Formula	Symmetry	System	Theory	Remark	Result
β-Si3N4(0001) (NH2: 6.0/nm², NH: 6.0/nm²)	-	reaction N-SiH2(NEt2)* + NH2 → N-SiH(NEt2)* + NH3 (hydrogen abstraction by a radical; following N-H* + SiH2(NEt2)2 → N-SiH2(NEt2)* + HNEt2; the grafted Si is bonded to one NH of the surface), in-plane supercell area of 1.50 nm²	HSE06-D3(BJ)//r²SCAN+rVV10	-	E_LUMO of the reacted slab vs. vacuum (any gas-phase product removed) -1.54 eV
cubic BAs	F-43m	Ru on B's site	HSE06	-	no-phonon line energy for hole trapping by the defect in charge state 0 0.92 eV
4H-silicon carbide	P63mc	C–F complex (C_{Si}–F_{C}), 4H polytype, charge +3, Cs symmetry, local vibrational mode: the highest of 2	r2SCAN	-	harmonic isotope shift ν(¹³C) − ν(¹²C) for substitution of the defect C atom -20.7 cm⁻¹
monoclinic ZrO2	P21/c	Tc on Zr's site, in its lowest form at each charge	HSE06	the supercell may bias an open shell's anisotropy; not checked against measurements	ε(0/-1) − E_VBM at ΔV/V = -1.5% (hydrostatic) 3.953 eV; ε(0/-1) − E_VBM at ΔV/V = +1.5% (hydrostatic) 3.880 eV; defect level E(0/-1) − Ev, (001) biaxial strain of -2% 4.108 eV; defect level E(0/-1) − Ev, (001) biaxial strain of +2% 3.766 eV; CTL (0/-1) referenced to the valence band edge at -1% strain, uniaxial loading along [100] 3.958 eV; CTL (0/-1) referenced to the valence band edge at +1% strain, uniaxial loading along [100] 3.857 eV
substitutional fluorine impurity (F_O) in an amorphous oxide of Ga and Zn in the atomic ratio 1:2	-	O site, host d(O–Zn) = 1.95, 1.97, 2.00, 2.02 Å, EF = E_CBM, μ = ½E(F2) and ½E(O2)	HISS	a learned potential made the glass; not checked against measurements; one site in one model	defect formation energy, q = +1 -0.31 eV
cubic tungsten	Im-3m	freestanding 0.9-nm-thick (110)-oriented thin film, 4 monolayers	r2SCAN	-	g(EF), electronic density of states per atom at the Fermi level 0.626 states/(eV atom)
amorphous SiO2 with 4.1 OH per nm², carrying the product of O-H* + MoCp2H2 → O-MoH(C5H5)2* + H2	-	reaction MoH(C5H5)2* + H2 → MoH2(C5H5)2* + H* (with that H on an atom that held the fragment), supercell area 1.45 nm², p_gas = 10 Pa	transition-state theory on rev-vdW-DF2//r²SCAN+rVV10	not checked against measurements; a product has no bond to the surface, and might desorb; an approximate top, which may be no true saddle; one patch of a glass that a learned potential made; other bonds change too; the precursor's own reaction is doubtful; the slab has a lower form	log10 kr (reverse reaction, kr in s⁻¹) at 250 °C 2.1
CH3C(CH)(CH3)NH2* + O* → CH3C(C)(CH3)NH2* + OH* on Ru(0001)	-	-	harmonic transition-state theory on RPBE//rev-vdW-DF2	-	log10 k_fwd (s⁻¹ per site, unit coverages) at 200 °C -0.6; log10 k_fwd (s⁻¹ per site, unit coverages) at 300 °C 1.9; log10 k_fwd (s⁻¹ per site, unit coverages) at 400 °C 3.6; 300 °C reverse rate constant per site at unit coverages, log10(k/s⁻¹) 3.0
Al0.67Sc0.33N, layered hexagonal, buckling suppressed by constraint, Ga dopant on 16.7% of cation sites	-	Al24Sc16Ga8N48 SQS supercell, one configuration, coherent with wurtzite (0001) at -1% biaxial strain	r²SCAN+rVV10	-	ECN(Al) 3.3; average length of bonds to Al 1.825 Å; ECN(Sc) 4.2; average length of bonds to Sc 2.029 Å; ECN(Ga) 3.1; average length of bonds to Ga 1.853 Å
gas-phase reaction C6H5NH2 + Si(NH2)(OSiH3)3 → NH3 + Si(OSiH3)3(NHC6H5)	-	second reactant: a molecular model of an amino group on oxide; surface modeled: silicon oxynitride	transition-state theory with Eckart tunneling on ωB97M-V//ωB97X-D3(BJ)	not checked against measurements	log10 per-collision reaction probability (HPL, 100 °C) -23.8; log10 per-collision reaction probability (HPL, 200 °C) -20.7; log10 per-collision reaction probability (HPL, 300 °C) -18.7; log10 per-collision reaction probability (HPL, 400 °C) -17.1
amorphous In-Ga oxide (In:Ga = 3:1)	-	In atom (bonded to 6 O at 2.10 to 2.31 Å), defect-free, quenched sample 1	LAK on r²SCAN geometries	such values missed their lab check, which had only other elements; a learned potential made the glass	¹¹⁵In quadrupolar coupling constant C_Q -173 MHz
decomposition of surface-bound Ta(CH3)2Cl to surface-bound Ta(CH3)Cl and CH3 on aluminum-terminated Al3Ta(110)	-	-	harmonic transition-state theory on optB88-vdW//rev-vdW-DF2	the same calculation in rev-vdW-DF2 missed its lab check on barriers; the saddle is mainly another motion than the bond's breaking	log10 of the rate constant of the forward reaction in s⁻¹ at 200 °C 8.1; log10 of the rate constant of the forward reaction in s⁻¹ at 300 °C 9.1; log10 of the rate constant of the forward reaction in s⁻¹ at 400 °C 9.8; 300 °C reverse rate constant per site at unit coverages, log10(k/s⁻¹) 7.4
orthorhombic iridium monosilicide	Pnma	interstitial N diffusion	RPBE on rescaled r²SCAN geometries	not checked against measurements; reaching this path from the most stable site may cost more	diffusion barrier along [010] without ZPE correction 1.12 eV; ZPE-corrected migration barrier in the [010] direction (ZPE from r2SCAN) 1.08 eV
pristine Cu(111)	-	HfCl4 adsorbed on a full inhibitor layer of methanesulfonic acid (bound by MeSO3H → CH3SO3* + ½ H2; 5.4 per nm²), supercell area 1.48 nm², p_gas = 10 Pa	transition-state theory on rev-vdW-DF2//r²SCAN+rVV10	not checked against measurements; the reference layer relaxed to a lower form; with estimated vibrations	log10 of the equilibrium site occupancy (fraction of sites) by the intact molecule at 250 °C, neglecting reactions -4.1
amorphous In-Ga-Zn-O (In:Ga:Zn = 5:1:6)	-	Zn atom (bonded to 4 O at 1.94 to 2.14 Å), defect-free, melt-quenched sample 3	r²SCAN with semicore states	such values missed their lab check; a learned potential made the glass	zinc-67 quadrupolar coupling C_Q -25.5 MHz
tetragonal copper dialuminide	I4/mcm	C interstitial (C_{i})	r²SCAN + defect scattering theory	not checked against measurements	direction-averaged residual resistivity per atomic percent in the dilute limit 9.88 μΩ cm per at.%; Δρ0,a/c in the dilute limit 9.91 μΩ cm per at.%; c-axis residual resistivity per atomic percent in the dilute limit 9.82 μΩ cm per at.%
gaseous VO(OH)3⁻	-	doublet, anion of: trihydroxooxovanadium	ωB97X-D3(BJ)	-	zero-point energy 1.159 eV; lowest harmonic vibrational wavenumber 113 cm⁻¹; highest harmonic vibrational frequency 3895 cm⁻¹
gas-phase dissociative ionization e⁻ + 4-MeOC6H4NH2 → C7H7O⁺ (SMILES COc1cc[c]cc1) + NH2 + 2 e⁻	-	parent molecule: 4-methoxyaniline	PBE0-D3(BJ)//ωB97X-D3(BJ)	a ground state's spin is unsure	thermochemical threshold at 0 K 12.40 eV
the gas-phase dissociative electron attachment e⁻ + GeO(OH) → GeO + OH⁻	-	-	PBE0-D3(BJ)//ωB97X-D3(BJ)	not checked against measurements	thermochemical threshold at 0 K 0.17 eV
AlN, layered hexagonal, buckling suppressed by constraint, Lu dopant on 4.17% of cation sites	-	0 GPa, Al46Lu2N48 quasirandom supercell, single configuration	LDA	not checked against measurements	cell length a 3.301 Å; lattice parameter c 4.138 Å
gaseous TeO2F	-	name: fluorodioxotellurium	PBE0-D3(BJ)//ωB97X-D3(BJ)	this method's mean absolute error is over its lab check's limit	EA_adiab 4.21 eV
clean α-Al2O3(0001)	-	surface O atom (bonded to 5 Al; 2.2 Å below the adsorbate-free surface's top heavy atom; one of 2 alike) beside reacted InMe3 (split into CH3In (on O) and 2 × CH3 (on Al)), coverage = 0.73/nm2	r²SCAN+rVV10	other products may be lower	length of the shortest oxygen–aluminum bond 1.87 Å; longest O–Al bond length 2.13 Å
gas-phase dissociation ZnMeEt → ZnEt + CH3	-	-	ωB97M-V//ωB97X-D3(BJ)	not checked against measurements	bond dissociation energy at 0 K 3.12 eV
the reaction CHCHCHCHC* → CCHCHCHC* + H* on Rh(111)	-	-	rev-vdW-DF2	this method missed its lab check	energy barrier for the surface reaction from the adsorbed initial state 0.39 eV
amorphous SiOC (9 at.% C, no H, modeled as Si42C10O64)	-	reaction Si-O + NH3 → Si-NH2 + H-O of one molecule with one Si-O bond, lowest-lying among such bonds considered	r²SCAN on r²SCAN+rVV10 geometries	the same calculation in r2SCAN+rVV10 missed its lab check on reaction energies; the glass is a bond-switching model	E(product) − E(empty glass) − E(free molecule) -0.90 eV
wurtzite-structure AlN containing 16.7 at.% beryllium and 16.7 at.% germanium relative to total cations	-	0 GPa, Al32Be8Ge8N48 quasirandom supercell, single configuration	LDA	not checked against measurements	cell length a 3.048 Å; lattice parameter c 4.904 Å
amorphous Ga-Zn-O with Ga:Zn = 1:5	-	O atom (of a hydroxyl; neighbours Zn at 1.92 Å (which has 4 O), Zn at 2.03 Å (4 O), Zn at 2.14 Å (4 O); H at 0.993 Å; 0.99 Å from the defect) at interstitial H (charge -1; as a hydroxyl; nearest metals Zn at 2.4 Å, Zn at 2.4 Å, Zn at 2.6 Å, Zn at 2.6 Å and Zn at 2.7 Å)	r2SCAN	not checked against measurements; a learned potential made the glass; metals trap two of the electrons, and in HSE06 such forms are almost never as stable as charge +1; includes a lasting rearrangement of the glass; without the cell's charged background, about 0.2 eV higher per unit of positive charge; with the core hole its sign may differ	initial-state chemical shift of the O 1s binding energy from its mean in the defect-free film 0.81 eV; O 1s binding energy shift without final-state effects, relative to the same atom in the absence of the defect 1.00 eV
gas-phase dissociative electron attachment e⁻ + MoCl3(OEt) → MoCl2(OEt)⁻ + Cl	-	-	r²SCAN-D4//ωB97X-D3(BJ)	not checked against measurements	thermochemical threshold at 0 K 2.04 eV
Hf0.5Zr0.5O2 in the tetragonal P42/nmc structure with Bi replacing 18.8% of the cations, charge-balanced by vacancies on 4.69% of the O sites	-	0 GPa, Hf13Zr13Bi6O61 quasirandom supercell, single configuration	HSE06	not checked against measurements; the tetragonal cell is distorted, and is tetragonal only on average	computed Eg (counting any defect levels) 4.71 eV
post-reaction complex for the gas-phase ligand metathesis MoBr4 + AlH(CH3)2 → MoHBr3 + Al(CH3)2Br	-	total spin 1	ωB97M-V//ωB97X-D3(BJ)	not checked against measurements	H − H(separated reactants) at 298 K -139.3 kJ mol⁻¹
reactant complex of the gas-phase oxygen transfer RhCp + N2O → RhOCp + N2	-	total spin 1	ωB97X-D3(BJ)	-	nitrogen–oxygen distance for the bond that the reaction cleaves 1.18 Å; Mayer bond order for the nitrogen–oxygen bond that undergoes cleavage in the reaction 1.83; r_Rh–O (bond formed during the reaction) 4.35 Å; Mayer bond order of the new Rh–O bond made by the reaction 0.03
amorphous In-Ga-Zn-O (In:Ga:Zn = 3:1:1)	-	O atom (bonded to 3 In and 1 Zn at 2.07 to 2.15 Å), defect-free, melt-quenched sample 4	LAK on r²SCAN geometries	such values missed their lab check; a learned potential made the glass	electric quadrupole coupling constant C_Q of the O-17 nucleus 2.68 MHz